| crystal | functional | result |
|---|---|---|
| P63/mmc V2AlC(0001) on F-43m ZnS(111)A | r2SCAN+rVV10 | minimum distance across the interface d_min 2.26 Å |
| MoN(10-10) on a CaCN2(01-12) substrate | r2SCAN+rVV10 | minimum distance across the interface d_min 2.14 Å; interfacial dipole energy 2.28 eV |
| Nb(110) on a trigonal Si3N4(10-10) substrate | r2SCAN+rVV10 | minimum distance across the interface d_min 2.15 Å; interfacial dipole energy -1.16 eV |
| Fm-3m Al(111) on Pna21 ZnGeN2(100) | r2SCAN+rVV10 | minimum distance across the interface d_min 1.87 Å; interfacial dipole energy -0.510 eV |
| R-3m CuGaO2(01-12) on Fd-3m Si(100) | r2SCAN+rVV10 | minimum distance across the interface d_min 1.73 Å; interfacial dipole energy -0.590 eV |
| Zr(0001) on a rhombohedral Ga2O3(0001) substrate | r2SCAN+rVV10 | minimum distance across the interface d_min 2.04 Å; interfacial dipole energy 0.679 eV |
| P3121 GeO2(10-10) on R-3 ZnSnF6(01-12) | r2SCAN+rVV10 | minimum distance across the interface d_min 1.82 Å |
| Ti(0001) on a Ca2Sn(100) substrate | r2SCAN+rVV10 | minimum distance across the interface d_min 2.67 Å; interfacial dipole energy 2.53 eV |
| Mo3Te4(11-20) on an AlGaAs2(100) [zincblende (110)] substrate | r2SCAN+rVV10 | minimum distance across the interface d_min 2.56 Å; interfacial dipole energy 0.414 eV |
| TiN(100) on a Ba3MgNb2O9(01-11) substrate | r2SCAN+rVV10 | minimum distance across the interface d_min 2.01 Å; interfacial dipole energy -0.852 eV |
| Tm2O2S(0001) on a Si(100) substrate, coincidence cell 2 | r2SCAN+rVV10 | minimum distance across the interface d_min 1.80 Å; interfacial dipole energy -2.06 eV |
| TaAs2(10-1) on a Ba3P2O8(01-15) substrate | r2SCAN+rVV10 | minimum distance across the interface d_min 2.13 Å; interfacial dipole energy 0.706 eV |
| hexagonal C(0001) on a GeS(100) substrate | r2SCAN+rVV10 | minimum distance across the interface d_min 3.39 Å; interfacial dipole energy -0.316 eV |
| Fm-3m Au(110) on F-43m TiPtGe(110) | r2SCAN+rVV10 | minimum distance across the interface d_min 2.64 Å; interfacial dipole energy 0.603 eV |
| Cu(110) on a BaSiN2(010) substrate | r2SCAN+rVV10 | minimum distance across the interface d_min 3.04 Å; interfacial dipole energy 2.58 eV |
| BeSe(110) on a Ba3P4(100) substrate | r2SCAN+rVV10 | minimum distance across the interface d_min 2.08 Å |
| HgIn(01-12) on a TbN(100) substrate | r2SCAN+rVV10 | minimum distance across the interface d_min 2.36 Å; interfacial dipole energy 1.22 eV |
| P63/mmc MnAs(10-11) on R-3m GeSb2Te4(0001) | r2SCAN+rVV10 | minimum distance across the interface d_min 2.67 Å; interfacial dipole energy -1.13 eV |
| hexagonal C(0001) on a SrCl2(111) substrate | r2SCAN+rVV10 | minimum distance across the interface d_min 3.64 Å; interfacial dipole energy 0.0263 eV |
| P213 RhSi(100) on Ia-3 In2O3(100) | r2SCAN+rVV10 | minimum distance across the interface d_min 1.62 Å |
| Nb3Sn(111) on a Tm2O2S(0001) substrate | r2SCAN+rVV10 | minimum distance across the interface d_min 2.09 Å; interfacial dipole energy 0.503 eV |
| tetragonal MoO2(001) on a rhombohedral InSe(0001) substrate | r2SCAN+rVV10 | minimum distance across the interface d_min 2.71 Å; interfacial dipole energy -0.271 eV |
| V3Ge(100) on a BaZrN2(001) substrate | r2SCAN+rVV10 | minimum distance across the interface d_min 1.90 Å; interfacial dipole energy 2.82 eV |
| P63/mmc Nb2GaC(0001) on Fm-3m SrCl2(111) | r2SCAN+rVV10 | minimum distance across the interface d_min 2.66 Å; interfacial dipole energy 1.35 eV |